{"formula": "gaseous (CF3)2CHOH", "case": "name: hexafluoroisopropanol", "xc": "G0W0@ωB97X-D3(BJ)//ωB97X-D3(BJ)", "remark": "not checked against measurements", "binding energy of occupied level 18 (counted from the highest, with levels of like energy grouped) [eV]": 26.5, "binding energy of occupied level 19 (counted from the highest, with levels of like energy grouped) [eV]": 33.8, "binding energy of occupied level 20 (counted from the highest, with levels of like energy grouped) [eV]": 38.8}
{"formula": "gaseous GeCl3(dmp)", "case": "name: trichloro(3-dimethylaminopropyl)germane", "xc": "G0W0@ωB97X-D3(BJ)//ωB97X-D3(BJ)", "remark": "not checked against measurements", "binding energy of occupied level 18 (counted from the highest, with levels of like energy grouped) [eV]": 21.0, "binding energy of occupied level 19 (counted from the highest, with levels of like energy grouped) [eV]": 23.0, "binding energy of occupied level 20 (counted from the highest, with levels of like energy grouped) [eV]": 24.4, "binding energy of occupied level 21 (counted from the highest, with levels of like energy grouped) [eV]": 25.3, "binding energy of occupied level 22 (counted from the highest, with levels of like energy grouped) [eV]": 25.7, "binding energy of occupied level 23 (counted from the highest, with levels of like energy grouped) [eV]": 29.0}